DFT results

Calculations on a slab model of the orthorhombic Pca21 ZrO2 (111) surface (free-standing, 8 cation layers) (polar c axis, 4 O replaced with F (2 F per O) on each face of a 46 Å² surface cell) with r2SCAN+rVV10 (remark: not checked against measurements) yield a mean bond length of O bound to 3 cations (at the polarization's positive face) of 2.09 Å, a mean Bader charge of O bound to 3 cations (at the polarization's positive face) of -1.28 e, a mean bond length of O bound to 4 cations (at the polarization's positive face) of 2.23 Å and a mean Bader charge of O bound to 4 cations (at the polarization's positive face) of -1.34 e.
With r²SCAN, we obtain for an O atom (bonded to 2 In and 2 Zn; 3.39 Å from the defect) at interstitial H (charge -1; as H on metal; nearest metals In at 1.9 Å, In at 1.9 Å, In at 3.1 Å, Zn at 3.1 Å and Zn at 3.2 Å) in a-InZnO (In:Zn = 1:2) (remark: such values missed their lab check; a learned potential made the glass; usually not the lowest form at this charge) a quadrupole coupling C_Q of ¹⁷O of 1.91 MHz and a field-gradient asymmetry η of 0.61.
With HSE06-D3(BJ)//r2SCAN+rVV10, we obtain for the reaction Ga (adatom) + Sb (top layer) → Ga (top layer) + Sb (adatom) (incorporation of an adatom) on clean Si(001)-2×1, with its top layer of Sb (simulation box cross-sectional area: 2.36 nm2) (remark: not checked against measurements) an incorporation energy (negative if favourable) of 0.16 eV.
With r2SCAN+rVV10, we obtain for one triplet O2 molecule in H-free a-SiO_xC_y with 9 at.% C (cell composition Si42C10O64) (lowest-energy site in one cell, centered 3.1 Å from the nearest atom of the pristine glass, shortest O–O contact 3.02 Å) (remark: not checked against measurements; the glass is a bond-switching model; the search can miss sites where the gas takes an electron or reacts) a solution energy (from the free gas, negative if bound) of -0.30 eV and a zero-point correction to the solution energy of 0.02 eV.
Calculations on the gas-phase dissociation SiMe2(OEt) → SiMe2 + OEt with PBE0-D3(BJ)//ωB97X-D3(BJ) (remark: not checked against measurements; a structure keeps a stray imaginary mode) yield a bond dissociation energy at 0 K of 3.72 eV.
With r2SCAN+rVV10, we obtain for the reaction Si-C + NH3 → Si-NH2 + H-C of one molecule with one Si-C bond in amorphous hydrogenated silicon carbonitride (a-SiCN:H) containing 39 at.% hydrogen (Si36N22C28H54 model) (at one 1.85 Å bond picked as typical, with the attacked Si bonded to 1 H, 1 N and 2 C, and the leaving C to 1 H and 3 Si at angles of 106°, 110° and 116° to the bond, at the transition state) (remark: the glass is a bond-switching model; other bonds change too) a Bader charge of the attacked Si of 2.93 e, a Bader charge of the leaving C of -1.94 e, a Bader charge of the molecule's N of -1.48 e and a Bader charge of the transferred H of 0.30 e.
With r2SCAN on r2SCAN+rVV10 geometries, we obtain for an Al atom (bonded to 3 Cl, and to O of the surface) of intact adsorbed AlCl3 on silanol-terminated α-quartz SiO2(0001) slab (geminal SiOH: 9.7 nm⁻²) (adsorption density 0.70 nm⁻²) a Bader charge of Al (ground state) of 2.41 e, a Bader charge of Al (with the core hole, counting its charge) of 2.65 e and an adsorbate's gain of Bader electrons with the core hole (which overstates the charge transfer) of 0.13.
Calculations on In-Y co-doped wurtzite AlN with 16.7% In and 16.7% Y on the cation sites (stress-free, Al32In8Y8N48 SQS supercell, one configuration) with r2SCAN+rVV10 (remark: this method missed its lab check) yield an electromechanical coupling kt² of 8.7 %.